When the gas-phase dissociative ionization e⁻ + GaMe2(NMe2) → GaMe(NMe2) + CH3⁺ + 2 e⁻ is calculated with r²SCAN-D4//ωB97X-D3(BJ) (remark: not checked against measurements), the thermochemical threshold energy at 0 K is 13.17 eV. When a Cl atom (in Cl2Ti; bonded to Ti; accepting an H bond from O; one of 2 alike) of the adsorbed product of the step O-H* + O-TiCl3* → (O)2TiCl2* + HCl (earlier: TiCl4 binds at O-H and loses Cl as HCl) on hydroxylated (001) face of anatase-phase TiO2 bearing 4.7 terminal OH groups per square nanometer (coverage 0.78 per nm²) is calculated with PBEsol ΔSCF on r²SCAN+rVV10 geometries (remark: not checked against measurements; the real surface's full reconstruction is left out; the product may have lower forms), the core-level Cl 2p3/2 binding-energy shift (relative to Cl bonded to Ti in gaseous TiCl4) is -1.61 eV. When a N_O center in monoclinic zirconium(IV) oxide (charge 0, spin 1/2, on the O site with 3 Zr at a mean 2.09 Å, about C1 symmetry, nucleus: Zr with 6 O at 2.05 to 2.27 Å and 1 N at 2.12 Å, 2.12 Å from the atom with the most spin) is calculated with HSE (remark: this charge is never the stable one; the isotropic part lacks core polarization), the axial ⁹¹Zr hyperfine coupling b (A∥ = a + 2b) is -0.92 MHz. When the elementary step CCHCHCHC* → CHCHCHC* + C* on Al3Sc(111) with mixed Al/Sc termination is calculated with rev-vdW-DF2 (remark: not checked against measurements; an adsorbed atom has sunk below the surface), the reaction energy (each species adsorbed separately) is -0.42 eV. We ran r²SCAN+rVV10 on the (101) surface of tetragonal (P42/nmc) HfO2 (indexed on the primitive cell, with water at a chemical potential of -1.5 eV from a free molecule's energy at 0 K, lowest termination found) (remark: this method missed its lab check) and found that its surface energy is 1.42 J/m². We ran r²SCAN+rVV10 on the band of the rock of CH3 bonded to three Ru (the lower in wavenumber of 2 such; one mode per cell) at the reacting site before the step Me* + H* → CH4 (earlier: CH4 dissociates at a bond to H) on clean Ru(0001) surface (1.0 nm² cell) and found that its share of the named motion in the band is 76 %. We ran optB88-vdW//rev-vdW-DF2 on Si2 adsorbed on Si-terminated tetragonal MoSi2(112) (remark: the same calculation in rev-vdW-DF2 missed its lab check; the surface itself rearranges) and found that its formation energy (against SiH4(g) and H2(g)) is -0.22 eV. We ran r²SCAN on cadmium-doped HfO2 in the polar Pca2_1 phase, Cd on 6.25% of cation sites with compensating V_O on 3.12% of O sites (stress-free, one quasi-random Hf30Cd2O62 cell, uniform polarization reversal through the tetragonal structure) (remark: not checked against measurements; the tetragonal structure is distorted) and found that its switching barrier is 57.2 meV per formula unit, its energy of the reversed state relative to the start, with the dopants left in place is 30.8 meV per formula unit and its spontaneous polarization (half the charge switched along c) is 44.5 μC/cm². When the Be + Sr system (two neutral atoms in free space) (lowest electronic state found, head-on collision, by centre-of-mass energy) is calculated with scalar-relativistic CCSD(T) (remark: not checked against measurements; less sure, as one determinant describes the pair poorly), the distance of closest approach (at 1 eV) is 2.552 Å, the distance of closest approach (at 3 eV) is 2.041 Å and the distance of closest approach (at 10 eV) is 1.443 Å. When the abstraction reaction GaF3 + SiH3 → GaF2 + SiH3F in the gas phase is calculated with PBE0-D3(BJ)//ωB97X-D3(BJ), the reaction enthalpy at 298 K is -111.7 kJ/mol. We ran r²SCAN + Boltzmann transport with electron-phonon scattering on RhTe (P63/mmc) (remark: this method missed its lab check on Hall coefficients for a constant mean free path) and found that its ordinary weak-field Hall coefficient at 295 K (negative if electron-like) (field along a) is 0.706 ×10⁻¹⁰ m³/C, its ordinary weak-field Hall coefficient at 295 K (negative if electron-like) (field along c) is -1.32 ×10⁻¹⁰ m³/C and its ordinary weak-field Hall coefficient at 295 K (negative if electron-like) (averaged over directions) is 0.030 ×10⁻¹⁰ m³/C. When perovskite BaTiO3 with 3 Ti replaced by Zr in a supercell of 8 formula units (one quasi-random cell, stress-free, space group Cm, pseudocubic axes a ≤ b ≤ c) is calculated with r²SCAN+rVV10 (remark: not checked against measurements; includes local shifts around the defects), the mean polar displacement of Ti along a is 0.054 Å, the mean polar displacement of Ti along b is 0.130 Å and the mean polar displacement of Ti along c is 0.130 Å.